Computed values

Compound, Space group, Case, Functional, Remark, Result
MgO, Fm-3m, "V_O-B_Mg pair, Q = 0, S = 1/2, point group ~Cs", r2SCAN on HSE06 geometries, -, net unpaired spin on all boron atoms combined 0.49 electrons; net unpaired spin on all magnesium atoms combined 0.28 electrons; net unpaired spin on all oxygen atoms combined 0.23 electrons
quartz (SiO2), P3_221, "S_O-B_Si pair, charge state 0, total spin 1/2, approximate point group C1", r2SCAN on HSE06 geometries, -, net unpaired spin on all boron atoms combined 0.00 electrons; net unpaired spin on all oxygen atoms combined 0.14 electrons; net unpaired spin on all sulfur atoms combined 0.85 electrons; net unpaired spin on all silicon atoms combined 0.00 electrons
zinc-blende BN, -, "H_i-V_B pair, defect charge +1, electron spin 3/2, point symmetry close to C_3v", DD-PBE0 on HSE06 geometries, a state with opposed spins is lower; not HSE06's ground state, net unpaired spin on all boron atoms combined -0.03 electrons; net unpaired spin on all hydrogen atoms combined 0.08 electrons; net unpaired spin on all nitrogen atoms combined 2.94 electrons
4H-SiC, -, "Cl_C-B_C pair, 4H host, one h and one k site of the C sublattice, +1 charge state, spin-1/2, near-Cs symmetry", DD-PBE0 on HSE06 geometries, -, net unpaired spin on all boron atoms combined 0.00 electrons; net unpaired spin on all carbon atoms combined 0.30 electrons; net unpaired spin on all chlorine atoms combined 0.02 electrons; net unpaired spin on all silicon atoms combined 0.69 electrons